Calculated properties

formula & space group & method & result \\
\hline
Na$_{2}$H$_{4}$InO$_{4}$Br & P4/nmm, #129 & SevenNet-l3i5+D3(BJ) (machine-learned potential) & lowest ω$_{opt}$(Γ) (< 0 if imaginary) 65.90 cm^-1 \\
Ni$_{2}$AuSn$_{2}$ & P3m1, #156 & PET-OMat-S (machine-learned potential) & lowest ω$_{opt}$(Γ) (< 0 if imaginary) 59.81 cm^-1 \\
Au$_{4}$InSb$_{3}$ & Cmmm, #65 & MACE-MPA-0 (machine-learned potential) & lowest ω$_{opt}$(Γ) (< 0 if imaginary) 30.26 cm^-1 \\
LiCdAlTe$_{3}$ & Cm, #8 & DFT (PBEsol) & lowest ω$_{opt}$(Γ) (< 0 if imaginary) 36.33 cm^-1; mean electronic dielectric constant ε$_{∞}$ 7.082; zero-frequency electronic refractive index (directional average) 2.661 \\
Mg5Pd4Co & P4/mmm & EAM (force field) & lowest ω$_{opt}$(Γ) (< 0 if imaginary) 66.60 cm^-1 \\
cubic Cs$_{2}$HfBr$_{6}$ & - & DFT (PBEsol) & lowest ω$_{opt}$(Γ) (< 0 if imaginary) 30.44 cm^-1; mean electronic dielectric constant ε$_{∞}$ 3.533; zero-frequency electronic refractive index (directional average) 1.879; birefringence Δn (n$_{e}$ − n$_{o}$) 0.000 \\
SiGe & P$\bar{6}$m2, #187 & GFN1-xTB (tight binding) & lowest ω$_{opt}$(Γ) (< 0 if imaginary) 49.58 cm^-1 \\
Ni$_{4}$CuIn & F$\bar{4}$3m, #216 & DFT (PBEsol) & lowest ω$_{opt}$(Γ) (< 0 if imaginary) 88.65 cm^-1 \\